Relaxed structures from a DFT study of these cases:
- the reaction Zr(NMe2)2* + F* + HNMe2(g) → Zr(NMe2)3* + HF(g) at a top Zr atom (originally bonded to 6 F) on amorphous ZrF4
- the reaction Zr(NMe2)3* + F* → Zr vacancy + ZrF(NMe2)3(g) at a top Zr atom (originally bonded to 6 F) on amorphous ZrF4
- the reaction Zr* + 4 F* → Zr vacancy + ZrF4(g) at a top Zr atom (originally bonded to 6 F) on amorphous ZrF4
- the reaction Zr* + 4 F* + 3 HNMe2(g) → Zr vacancy + ZrF(NMe2)3(g) + 3 HF(g) at a top Zr atom (originally bonded to 6 F) on amorphous ZrF4
- the reaction Zr(NMe2)2* + F* + Ga(NMe2)3(g) → Zr(NMe2)3* + GaF(NMe2)2(g) at a top Zr atom (originally bonded to 6 F) on amorphous ZrF4
- the reaction Zr* + 4 F* + 3 Ga(NMe2)3(g) → Zr vacancy + ZrF(NMe2)3(g) + 3 GaF(NMe2)2(g) at a top Zr atom (originally bonded to 6 F) on amorphous ZrF4
- a top Zr atom (originally bonded to 6 F) carrying 2 NMe2 (the surface has 2 F fewer) on amorphous ZrF4
- a top Zr atom (originally bonded to 6 F) carrying 3 NMe2 (the surface has 3 F fewer) on amorphous ZrF4

They can include metastable forms and reference structures, such as a clean host or a free molecule. Learned potentials proposed many of the starting structures, and made any amorphous part.

A slab (C6F81H18N3Zr21), relaxed in r2SCAN+rVV10 with the first 29 atoms held:
129
Lattice="11.8 0 0 0 11.8 0 0 0 32.5" pbc="T T F"
F 5.17 3.667 6
F 0.532 4.225 6.299
F 5.885 0.834 6.603
F 3.021 1.759 6.646
F 0.841 9.251 6.901
F 9.832 0.775 7.142
Zr 4.769 2.257 7.186
F 8.232 7.753 7.41
F 10.081 3.403 7.685
F 5.358 6.38 7.696
F 0.776 6.566 7.722
Zr 11.765 4.638 8.037
F 10.121 5.927 7.964
F 6.467 2.883 8.49
F 3.026 7.664 8.563
Zr 1.106 8.451 8.568
F 0.235 2.608 8.72
F 3.941 3.478 8.74
F 10.767 8.273 8.673
F 2.725 10.107 8.707
Zr 10.246 1.605 8.767
F 4.37 0.72 8.857
F 1.751 4.505 8.991
F 11.655 0.06 9.06
Zr 8.93 7.241 9.077
F 4.989 9.115 9.229
Zr 4.928 7.051 9.395
F 8.822 0.213 9.552
F 8.221 5.291 9.582
F 6.939 7.451 9.705
F 8.909 2.829 9.794
F 8.541 9.279 9.804
Zr 4.134 10.875 9.988
F 11.165 4.885 10.088
F 5.768 5.207 10.054
F 0.649 9.708 10.105
F 6.311 10.956 10.064
F 3.441 5.91 10.204
Zr 7.022 3.547 10.312
F 0.878 7.125 10.295
Zr 3.089 3.89 10.554
F 2.255 11.622 10.611
F 2.139 2.257 10.731
F 10.881 1.432 10.85
F 5.021 3.055 10.866
F 10.006 7.056 10.88
F 7.073 1.731 11.076
F 10.266 10.635 11.116
Zr 8.126 10.844 11.087
Zr 0.285 11.573 11.089
F 3.61 9.523 11.425
F 1.42 4.71 11.482
F 5.039 7.525 11.463
F 4.495 0.267 11.632
Zr 11.683 6.07 11.838
F 7.444 4.295 12.137
F 8.911 0.422 12.389
F 8.388 9.309 12.396
F 3.678 4.332 12.461
F 9.962 4.984 12.501
F 2.617 7.025 12.548
F 6.634 11.09 12.512
F 0.542 10.309 12.592
F 0.779 1.025 12.659
F 11.722 7.893 12.764
F 8.258 6.779 13.01
Zr 4.019 8.162 13.241
F 4.971 2.413 13.58
F 0.348 5.49 13.59
F 6.166 8.383 13.62
Zr 5.226 0.366 13.705
F 4.875 6.178 13.726
F 4.56 10.218 13.681
F 2.284 9.183 13.829
F 3.133 0.646 13.887
F 8.865 2.775 13.933
Zr 8.45 4.929 13.966
F 10.58 11.109 14.136
F 7.109 1.061 14.244
F 2.422 3.081 14.322
Zr 8.017 8.47 14.415
Zr 9.174 0.739 14.5
Zr 4.324 4.306 14.459
F 6.519 4.402 14.543
F 10.044 8.432 14.499
Zr 0.277 9.262 14.507
F 8.225 10.603 14.598
Zr 1.386 1.377 14.698
F 11.148 1.704 14.716
F 1.192 11.191 14.986
F 3.93 7.924 15.224
F 9.804 4.746 15.255
F 2.941 5.444 15.287
F 7.974 6.52 15.288
F 0.982 7.594 15.286
F 5.099 0.177 15.571
F 4.57 3.369 16.08
H 0.271 5.244 16.086
F 7.309 8.817 16.125
F 11.428 9.659 16.242
F 9.024 0.886 16.36
F 1.575 1.646 16.545
H 4.196 9.844 16.616
Zr 2.679 7.111 16.919
H 2.956 11.029 17.045
C 0.199 5.192 17.172
C 3.462 10.112 17.376
H 0.284 4.137 17.476
H 10.995 5.533 17.455
N 2.512 9.041 17.602
H 5.433 8.166 17.658
N 1.226 5.999 17.787
H 6.423 6.718 17.832
N 4.333 6.381 17.889
C 5.495 7.204 18.167
H 3.565 4.474 18.341
H 5.328 4.556 18.285
H 0.999 10.357 18.264
H 4.011 10.367 18.295
C 4.423 5.105 18.576
C 1.516 9.443 18.583
H 0.758 8.669 18.713
C 1.203 5.94 19.235
H 5.596 7.399 19.245
H 1.326 4.91 19.598
H 0.255 6.326 19.636
H 1.98 9.645 19.559
H 4.463 5.247 19.666
H 2.012 6.541 19.665

A slab (C6F81H18N3Zr21), relaxed in r2SCAN+rVV10 with the first 29 atoms held:
129
Lattice="11.8 0 0 0 11.8 0 0 0 32.5" pbc="T T F"
F 5.17 3.667 6
F 0.532 4.225 6.299
F 5.885 0.834 6.603
F 3.021 1.759 6.646
F 0.841 9.251 6.901
F 9.832 0.775 7.142
Zr 4.769 2.257 7.186
F 8.232 7.753 7.41
F 10.081 3.403 7.685
F 5.358 6.38 7.696
F 0.776 6.566 7.722
Zr 11.765 4.638 8.037
F 10.121 5.927 7.964
F 6.467 2.883 8.49
F 3.026 7.664 8.563
Zr 1.106 8.451 8.568
F 0.235 2.608 8.72
F 3.941 3.478 8.74
F 10.767 8.273 8.673
F 2.725 10.107 8.707
Zr 10.246 1.605 8.767
F 4.37 0.72 8.857
F 1.751 4.505 8.991
F 11.655 0.06 9.06
Zr 8.93 7.241 9.077
F 4.989 9.115 9.229
Zr 4.928 7.051 9.395
F 8.822 0.213 9.552
F 8.221 5.291 9.582
F 6.942 7.47 9.68
F 8.897 2.832 9.79
F 8.57 9.273 9.81
Zr 4.149 10.88 9.969
F 11.169 4.911 10.082
F 5.81 5.24 10.068
F 0.643 9.723 10.068
F 6.339 10.937 10.053
F 3.482 5.879 10.249
Zr 7.023 3.556 10.315
F 0.872 7.149 10.292
Zr 3.044 3.868 10.584
F 2.293 11.637 10.6
F 2.041 2.26 10.677
F 10.852 1.434 10.834
F 5.007 3.123 10.893
F 9.983 7.06 10.907
F 7.048 1.738 11.077
F 10.283 10.643 11.149
Zr 8.145 10.825 11.095
Zr 0.306 11.593 11.075
F 5.103 7.59 11.432
F 1.415 4.801 11.509
F 3.642 9.563 11.45
F 4.568 0.29 11.592
Zr 11.663 6.118 11.835
F 7.453 4.233 12.179
F 8.89 0.387 12.441
F 2.663 7.102 12.442
F 8.401 9.258 12.398
F 9.991 4.887 12.467
F 0.703 10.276 12.498
F 6.642 11.055 12.509
F 3.474 4 12.586
F 0.697 0.958 12.657
F 11.724 7.995 12.709
F 8.274 6.681 13.019
Zr 4.075 8.185 13.176
F 4.935 6.032 13.474
F 3.149 0.835 13.605
F 6.198 8.301 13.642
Zr 5.214 0.392 13.669
F 5.231 2.484 13.66
F 0.202 5.736 13.656
F 4.6 10.221 13.717
F 0.92 3.203 13.92
F 2.35 9.156 13.874
F 8.818 2.649 13.992
Zr 8.569 4.797 13.973
F 10.584 10.883 14.016
F 7.097 0.869 14.372
Zr 8.096 8.351 14.399
Zr 0.316 9.352 14.425
Zr 4.445 4.335 14.464
Zr 9.212 0.589 14.551
Zr 1.457 1.53 14.641
F 2.707 5.412 14.64
F 10.116 8.352 14.574
F 6.608 4.38 14.669
F 8.277 10.445 14.656
F 11.064 1.407 14.832
F 1.237 11.231 14.807
F 3.18 2.859 15.121
F 3.989 7.686 15.104
F 9.934 4.554 15.245
F 8.218 6.402 15.304
F 1.098 7.658 15.371
F 4.825 0.305 15.522
H 0.937 4.351 16.108
F 7.287 8.598 16.096
F 11.605 9.706 16.221
H 5.838 6.587 16.26
F 8.927 0.708 16.404
H 3.12 9.642 16.356
F 1.411 1.541 16.541
Zr 2.563 6.552 16.507
N 4.407 5.038 16.572
H 6.496 5.127 17.023
C 5.625 5.786 16.964
C 0.612 4.495 17.146
H 11.33 4.648 17.111
H 3.265 3.429 17.387
C 3.497 9.412 17.352
H 4.578 9.605 17.353
H 5.021 3.217 17.519
C 4.204 3.95 17.56
H 0.821 3.574 17.699
N 3.203 8.037 17.723
N 1.276 5.645 17.751
H 5.487 6.241 17.949
H 3.023 10.108 18.055
H 4.19 4.367 18.572
H 11.44 6.079 18.987
C 0.726 5.944 19.055
C 3.608 7.762 19.089
H 4.672 7.992 19.237
H 3.455 6.709 19.346
H 1.155 6.86 19.457
H 0.912 5.124 19.762
H 3.037 8.367 19.805

A slab (C6F81H18N3Zr21), relaxed in r2SCAN+rVV10 with the first 29 atoms held:
129
Lattice="11.8 0 0 0 11.8 0 0 0 32.5" pbc="T T F"
F 5.17 3.667 6
F 0.532 4.225 6.299
F 5.885 0.834 6.603
F 3.021 1.759 6.646
F 0.841 9.251 6.901
F 9.832 0.775 7.142
Zr 4.769 2.257 7.186
F 8.232 7.753 7.41
F 10.081 3.403 7.685
F 5.358 6.38 7.696
F 0.776 6.566 7.722
Zr 11.765 4.638 8.037
F 10.121 5.927 7.964
F 6.467 2.883 8.49
F 3.026 7.664 8.563
Zr 1.106 8.451 8.568
F 0.235 2.608 8.72
F 3.941 3.478 8.74
F 10.767 8.273 8.673
F 2.725 10.107 8.707
Zr 10.246 1.605 8.767
F 4.37 0.72 8.857
F 1.751 4.505 8.991
F 11.655 0.06 9.06
Zr 8.93 7.241 9.077
F 4.989 9.115 9.229
Zr 4.928 7.051 9.395
F 8.822 0.213 9.552
F 8.221 5.291 9.582
F 6.926 7.476 9.729
F 8.907 2.828 9.795
F 8.553 9.29 9.779
Zr 4.124 10.902 9.949
F 6.307 10.961 10.022
F 11.145 4.912 10.093
F 5.817 5.254 10.094
F 0.622 9.665 10.107
F 3.461 5.865 10.212
F 0.783 7.071 10.166
Zr 7.039 3.559 10.342
Zr 3.08 3.854 10.584
F 2.209 11.614 10.574
F 2.135 2.226 10.738
F 10.857 1.381 10.854
F 5.013 3.167 10.932
F 10.021 7.035 10.882
F 7.017 1.712 11.007
Zr 8.081 10.838 11.08
Zr 0.255 11.506 11.122
F 10.225 10.571 11.194
F 1.36 4.671 11.408
F 3.517 9.562 11.369
F 4.908 7.503 11.488
F 4.46 0.239 11.581
Zr 11.779 6.14 11.79
F 2.294 7.463 12.031
F 7.741 4.19 12.141
F 8.099 9.188 12.306
F 8.837 0.405 12.394
F 6.551 11.088 12.494
F 3.413 4.238 12.627
F 0.684 10.14 12.559
F 0.678 0.873 12.702
F 10.305 5.059 12.677
F 11.53 7.854 12.814
F 8.117 6.646 12.99
Zr 3.752 8.285 13.066
F 5.061 2.296 13.395
F 1.047 5.755 13.524
F 4.352 10.156 13.649
Zr 5.182 0.428 13.689
F 3.057 0.639 13.747
F 5.808 8.094 13.721
F 1.076 3.206 13.914
F 10.498 10.933 13.947
F 3.595 6.531 14.049
F 9.08 2.76 14.097
Zr 8.597 4.897 14.056
F 7.129 1.04 14.297
F 2.139 8.777 14.271
Zr 7.785 8.395 14.352
Zr 9.142 0.641 14.529
F 9.798 8.497 14.462
Zr 0.033 9.29 14.525
F 8.117 10.499 14.526
Zr 2.629 4.633 14.578
Zr 1.386 1.327 14.751
F 11.077 1.4 14.829
F 6.992 4.251 14.785
F 1.174 11.073 14.865
F 2.944 2.671 15.23
F 10.144 5.068 15.313
F 8.094 6.564 15.301
F 0.141 7.493 15.43
F 4.976 0.124 15.54
F 4.085 4.834 15.76
F 1.354 5.088 15.978
F 6.967 8.762 16.007
F 11.272 9.859 16.24
F 8.94 0.574 16.385
F 1.247 1.296 16.629
H 2.386 7.354 16.672
H 9.528 3.4 17.019
Zr 11.32 6.011 17.147
H 10.712 2.182 17.514
C 2.232 7.548 17.735
C 10.234 3.126 17.806
H 8.418 5.205 17.821
H 7.541 6.74 17.822
N 9.646 6.92 17.889
H 2.268 8.638 17.888
H 8.805 8.866 17.866
N 11.22 4.164 18.024
C 8.42 6.22 18.224
N 0.977 6.993 18.182
H 10.544 8.801 18.188
H 3.085 7.114 18.276
C 9.598 8.292 18.365
H 0.908 2.8 18.651
H 9.649 2.924 18.715
C 0.411 3.717 18.992
H 1.176 4.479 19.143
H 8.294 6.144 19.313
H 9.385 8.322 19.444
C 0.754 7.231 19.597
H 0.744 8.306 19.829
H 11.596 6.81 19.915
H 11.745 3.499 19.963
H 1.541 6.766 20.207

A slab (C6F81H18N3Zr21), relaxed in r2SCAN+rVV10 with the first 29 atoms held:
129
Lattice="11.8 0 0 0 11.8 0 0 0 32.5" pbc="T T F"
F 5.17 3.667 6
F 0.532 4.225 6.299
F 5.885 0.834 6.603
F 3.021 1.759 6.646
F 0.841 9.251 6.901
F 9.832 0.775 7.142
Zr 4.769 2.257 7.186
F 8.232 7.753 7.41
F 10.081 3.403 7.685
F 5.358 6.38 7.696
F 0.776 6.566 7.722
Zr 11.765 4.638 8.037
F 10.121 5.927 7.964
F 6.467 2.883 8.49
F 3.026 7.664 8.563
Zr 1.106 8.451 8.568
F 0.235 2.608 8.72
F 3.941 3.478 8.74
F 10.767 8.273 8.673
F 2.725 10.107 8.707
Zr 10.246 1.605 8.767
F 4.37 0.72 8.857
F 1.751 4.505 8.991
F 11.655 0.06 9.06
Zr 8.93 7.241 9.077
F 4.989 9.115 9.229
Zr 4.928 7.051 9.395
F 8.822 0.213 9.552
F 8.221 5.291 9.582
F 6.942 7.47 9.681
F 8.898 2.833 9.79
F 8.571 9.274 9.803
Zr 4.146 10.879 9.972
F 11.172 4.918 10.081
F 5.809 5.241 10.068
F 0.645 9.722 10.072
F 6.337 10.938 10.051
Zr 7.022 3.553 10.312
F 3.483 5.881 10.253
F 0.878 7.149 10.289
Zr 3.044 3.867 10.581
F 2.291 11.641 10.595
F 2.034 2.265 10.675
F 10.851 1.433 10.835
F 5.009 3.117 10.884
F 9.987 7.067 10.909
F 7.051 1.737 11.075
Zr 8.142 10.822 11.092
Zr 0.306 11.594 11.079
F 10.286 10.638 11.154
F 5.105 7.6 11.437
F 1.417 4.811 11.514
F 3.638 9.564 11.455
F 4.564 0.287 11.597
Zr 11.666 6.127 11.829
F 7.445 4.236 12.174
F 8.889 0.379 12.434
F 2.657 7.112 12.445
F 8.39 9.248 12.387
F 9.992 4.886 12.454
F 0.724 10.284 12.507
F 6.64 11.051 12.506
F 3.481 3.985 12.573
F 0.702 0.962 12.658
F 11.748 8.001 12.704
F 8.26 6.676 13.01
Zr 4.077 8.176 13.188
F 4.934 6.025 13.452
F 3.151 0.839 13.618
Zr 5.212 0.386 13.674
F 5.246 2.477 13.657
F 0.174 5.743 13.659
F 6.195 8.283 13.687
F 4.606 10.207 13.721
F 8.806 2.631 13.945
F 0.936 3.218 13.896
F 2.359 9.159 13.905
Zr 8.572 4.786 13.957
F 10.599 10.891 14.017
F 7.095 0.855 14.379
Zr 8.116 8.346 14.393
Zr 0.331 9.364 14.434
Zr 9.214 0.592 14.542
Zr 4.457 4.33 14.453
Zr 1.455 1.557 14.649
F 2.7 5.369 14.609
F 10.138 8.359 14.557
F 8.291 10.442 14.64
F 6.624 4.385 14.66
F 11.06 1.428 14.814
F 1.239 11.257 14.832
F 3.201 2.857 15.131
F 3.949 7.632 15.108
F 9.903 4.475 15.25
F 8.286 6.401 15.293
F 1.082 7.642 15.383
F 4.826 0.29 15.527
H 0.355 5.31 15.843
H 5.818 6.714 16.145
F 7.355 8.596 16.109
F 11.612 9.71 16.228
F 8.936 0.711 16.395
H 3.402 9.508 16.377
F 1.357 1.661 16.547
N 4.482 5.098 16.524
Zr 2.526 6.467 16.49
H 0.179 3.818 16.75
C 0.293 4.901 16.86
H 6.565 5.32 16.943
C 5.658 5.927 16.876
H 11.18 5.307 17.309
H 5.295 3.325 17.404
H 3.516 3.399 17.38
C 3.576 9.275 17.426
C 4.422 3.986 17.503
H 4.65 9.39 17.622
N 1.472 5.228 17.662
H 5.498 6.408 17.846
N 3.112 7.936 17.763
H 3.041 10.021 18.026
H 4.446 4.388 18.521
H 1.358 3.463 18.79
C 1.443 4.547 18.934
C 3.17 7.733 19.2
H 2.346 4.743 19.511
H 0.58 4.871 19.53
H 2.838 6.731 19.473
H 4.193 7.868 19.578
H 2.527 8.451 19.725

A slab (C6F81H18N3Zr21), relaxed in r2SCAN+rVV10 with the first 29 atoms held:
129
Lattice="11.8 0 0 0 11.8 0 0 0 32.5" pbc="T T F"
F 5.17 3.667 6
F 0.532 4.225 6.299
F 5.885 0.834 6.603
F 3.021 1.759 6.646
F 0.841 9.251 6.901
F 9.832 0.775 7.142
Zr 4.769 2.257 7.186
F 8.232 7.753 7.41
F 10.081 3.403 7.685
F 5.358 6.38 7.696
F 0.776 6.566 7.722
Zr 11.765 4.638 8.037
F 10.121 5.927 7.964
F 6.467 2.883 8.49
F 3.026 7.664 8.563
Zr 1.106 8.451 8.568
F 0.235 2.608 8.72
F 3.941 3.478 8.74
F 10.767 8.273 8.673
F 2.725 10.107 8.707
Zr 10.246 1.605 8.767
F 4.37 0.72 8.857
F 1.751 4.505 8.991
F 11.655 0.06 9.06
Zr 8.93 7.241 9.077
F 4.989 9.115 9.229
Zr 4.928 7.051 9.395
F 8.822 0.213 9.552
F 8.221 5.291 9.582
F 6.946 7.455 9.661
F 8.89 2.821 9.782
F 8.569 9.262 9.768
F 11.181 4.926 10.044
Zr 4.154 10.884 9.968
F 6.342 10.936 10.034
F 5.777 5.227 10.078
F 0.668 9.718 10.069
Zr 7.028 3.55 10.339
F 3.447 5.915 10.254
F 0.753 7.113 10.3
Zr 3.067 3.905 10.585
F 2.289 11.664 10.595
F 10.866 1.42 10.839
F 2.019 2.338 10.76
F 4.992 3.082 10.868
F 9.972 7.07 10.949
F 7.054 1.735 11.103
F 10.298 10.603 11.097
Zr 8.151 10.811 11.073
Zr 0.304 11.571 11.08
F 5.164 7.639 11.412
F 3.675 9.601 11.476
F 4.595 0.308 11.573
F 1.353 4.866 11.643
Zr 11.515 6.027 11.84
F 9.951 4.57 12.098
F 7.444 4.25 12.175
F 8.447 9.229 12.332
F 8.944 0.334 12.401
F 3.566 4.141 12.535
F 2.814 7.146 12.451
F 0.663 10.186 12.484
F 6.671 11.052 12.488
F 0.729 0.926 12.66
F 0.225 7.713 12.81
F 8.268 6.66 12.961
Zr 4.184 8.24 13.197
F 5.051 6.133 13.48
Zr 5.281 0.456 13.637
F 3.21 0.924 13.572
F 5.323 2.555 13.608
F 6.292 8.389 13.627
F 9.009 2.611 13.73
F 4.647 10.295 13.735
F 10.761 5.816 13.806
F 0.935 3.287 13.855
Zr 8.809 4.79 13.903
F 2.425 9.184 13.915
F 10.705 10.971 14.051
F 7.179 0.924 14.301
Zr 8.216 8.347 14.339
Zr 4.602 4.405 14.422
F 10.261 8.496 14.433
Zr 9.299 0.639 14.501
Zr 0.431 9.392 14.466
Zr 1.518 1.62 14.61
F 6.759 4.49 14.587
F 2.812 5.475 14.584
F 8.374 10.464 14.582
F 1.334 11.304 14.794
F 11.153 1.482 14.853
F 3.255 2.967 15.03
F 4.083 7.749 15.139
F 8.563 6.49 15.24
F 1.122 7.615 15.368
F 4.903 0.424 15.491
F 9.456 4.179 15.575
H 0.332 4.993 15.736
F 7.405 8.591 16.038
H 6.004 6.633 16.177
F 8.973 0.742 16.345
F 11.77 9.736 16.272
F 1.52 1.683 16.506
N 4.565 5.094 16.503
Zr 2.654 6.54 16.454
C 0.266 4.802 16.811
C 5.78 5.848 16.896
H 0.22 3.717 16.958
H 6.65 5.19 16.972
H 5.102 8.614 17.123
H 11.121 5.232 17.161
H 3.446 3.466 17.309
H 5.212 3.297 17.467
C 4.372 4.004 17.492
N 1.396 5.388 17.52
H 4.002 9.916 17.592
N 3.2 7.974 17.785
C 4.324 8.893 17.829
H 5.62 6.322 17.869
H 4.337 4.429 18.501
H 1.873 9.414 18.574
H 1.29 7.754 18.683
C 2.182 8.378 18.756
H 4.767 8.914 18.834
C 1.376 5.079 18.933
H 1.45 3.996 19.094
H 0.442 5.419 19.401
H 2.21 5.559 19.448
H 2.568 8.313 19.781

A slab (C6F81H18N3Zr21), relaxed in r2SCAN+rVV10 with the first 29 atoms held:
129
Lattice="11.8 0 0 0 11.8 0 0 0 32.5" pbc="T T F"
F 5.17 3.667 6
F 0.532 4.225 6.299
F 5.885 0.834 6.603
F 3.021 1.759 6.646
F 0.841 9.251 6.901
F 9.832 0.775 7.142
Zr 4.769 2.257 7.186
F 8.232 7.753 7.41
F 10.081 3.403 7.685
F 5.358 6.38 7.696
F 0.776 6.566 7.722
Zr 11.765 4.638 8.037
F 10.121 5.927 7.964
F 6.467 2.883 8.49
F 3.026 7.664 8.563
Zr 1.106 8.451 8.568
F 0.235 2.608 8.72
F 3.941 3.478 8.74
F 10.767 8.273 8.673
F 2.725 10.107 8.707
Zr 10.246 1.605 8.767
F 4.37 0.72 8.857
F 1.751 4.505 8.991
F 11.655 0.06 9.06
Zr 8.93 7.241 9.077
F 4.989 9.115 9.229
Zr 4.928 7.051 9.395
F 8.822 0.213 9.552
F 8.221 5.291 9.582
F 6.942 7.47 9.68
F 8.897 2.832 9.79
F 8.571 9.274 9.804
Zr 4.146 10.88 9.97
F 6.338 10.938 10.05
F 11.17 4.916 10.081
F 5.809 5.241 10.068
F 0.645 9.722 10.069
Zr 7.022 3.554 10.314
F 3.483 5.882 10.252
F 0.876 7.15 10.29
Zr 3.044 3.869 10.584
F 2.292 11.643 10.593
F 2.036 2.266 10.68
F 10.851 1.432 10.834
F 5.008 3.119 10.888
F 9.983 7.064 10.908
F 7.049 1.737 11.076
Zr 8.142 10.823 11.091
Zr 0.307 11.592 11.078
F 10.287 10.638 11.153
F 5.104 7.602 11.433
F 1.417 4.812 11.512
F 3.635 9.567 11.456
F 4.566 0.291 11.592
Zr 11.662 6.124 11.83
F 7.444 4.234 12.177
F 8.888 0.381 12.434
F 2.666 7.116 12.447
F 8.401 9.251 12.388
F 9.988 4.885 12.456
F 0.737 10.278 12.501
F 6.64 11.05 12.505
F 3.48 3.996 12.579
F 0.696 0.961 12.658
F 11.737 8 12.702
F 8.263 6.676 13.01
Zr 4.084 8.188 13.184
F 4.942 6.034 13.46
F 3.15 0.849 13.606
Zr 5.212 0.395 13.668
F 5.244 2.486 13.661
F 0.178 5.734 13.656
F 6.204 8.306 13.652
F 4.594 10.22 13.715
F 0.92 3.216 13.907
F 2.353 9.133 13.93
F 8.807 2.632 13.952
Zr 8.572 4.785 13.962
F 10.596 10.889 14.004
F 7.096 0.857 14.373
Zr 8.113 8.346 14.386
Zr 0.323 9.366 14.429
Zr 9.214 0.59 14.543
Zr 4.457 4.339 14.461
Zr 1.455 1.551 14.644
F 2.71 5.411 14.613
F 10.131 8.364 14.564
F 8.29 10.44 14.644
F 6.62 4.388 14.667
F 11.061 1.418 14.823
F 1.242 11.251 14.814
F 3.187 2.871 15.119
F 4.019 7.671 15.115
F 9.909 4.482 15.25
F 8.272 6.4 15.294
F 1.011 7.624 15.369
F 4.823 0.306 15.521
H 0.441 4.914 15.904
F 7.323 8.587 16.093
H 5.895 6.585 16.205
F 11.615 9.724 16.227
F 8.93 0.707 16.396
F 1.392 1.601 16.544
N 4.435 5.07 16.54
Zr 2.54 6.555 16.454
C 5.643 5.824 16.94
C 0.361 4.761 16.988
H 6.506 5.161 17.06
H 5.034 8.61 17.053
H 0.419 3.682 17.174
H 11.167 5.113 17.282
H 3.294 3.469 17.373
H 3.952 9.966 17.392
H 5.055 3.29 17.551
C 4.222 4.006 17.552
N 1.4 5.487 17.707
N 3.098 8.06 17.698
C 4.242 8.956 17.711
H 5.469 6.327 17.896
H 1.788 9.584 18.348
H 4.177 4.453 18.551
H 1.162 7.95 18.561
C 2.068 8.557 18.611
H 4.654 9.039 18.726
C 1.349 5.278 19.133
H 1.482 4.215 19.377
H 0.38 5.589 19.547
H 2.135 5.847 19.633
H 2.429 8.557 19.648
